Calculated properties

Formula	Space group	System	Theory	Remark	ΔE_sub [eV]
Ti₂TeSe₆	-	antimony at the tellurium position in a sheet, 1 in every 5 substituted	DFT (PBEsol)	-	-0.53
Mg2CdHgTe4	I-4	I substituting for Te, 1 in 16	PBEsol+D3	doubtful: it includes the strain energy of another functional's geometry	0.26
beta-Ga2Se3	Cc	Ti substituting for Ga (site 2 of 2), 1 in 12	DFT (PBEsol)	-	-0.13
Pd₅Se₂	P-1	phosphorus at the selenium position, 1 in every 8 substituted	DFT (PBEsol)	-	-1.03
AuAg3In2	P3m1	Mg substituting for Ag (site 4 of 6), 1 in 24	HSE06 hybrid DFT	-	-0.40
BeZn₃Te₄	P-43m	gallium at the zinc position, 1 in every 12 substituted	r2SCAN meta-GGA	-	1.52
La₃Rh₂In₃	P31m	cadmium at the indium position, 1 in every 9 substituted	r2SCAN meta-GGA	-	0.36
CrPd₆Zn	Pmmm	gold at the palladium position (next to 2 Cr, 8 Pd and 2 Zn), 1 in every 24 substituted	MACE-MPA-0 (machine-learned potential)	-	-0.04
CdSb₂	I4₁22	tellurium at the antimony position, 1 in every 16 substituted	DFT (PBEsol)	-	0.03
Sn₃CuO₄	-	fluorine at the oxygen position (next to 4 Sn) in a sheet, 1 in every 16 substituted	DFT-LDA	doubtful: it includes the strain energy of another functional's geometry	-0.98
SrBeSbH	P3m1	bismuth at the antimony position, 1 in every 9 substituted	DFT (PBEsol)	-	0.53
stannite copper zinc germanium sulfide	I-42m	calcium at the copper position, 1 in every 10 substituted	DFT (PBEsol)	-	-1.54